Calculated properties

Within DFT-PBEsol, Ti2NiAu (P4mm) (+2.4% biaxial strain in the (100) plane, other dimensions held) is found to have a calculated bandgap energy of 0.0 eV.